Simulation summary

## interstitial H near the GeO2/Ge(001) interface, bonded to 1 O (charge +1) or 1 Ge (charge -1), 2.5 Å into Ge from interface 2
HISS results
remark: one site in one model; includes a wider rearrangement of the stack; not converged with the cell's size; its depth differs with its charge; the same calculation in HSE06 missed its lab check
(+1/-1) charge transition level above the Ge VBM: 0.53 eV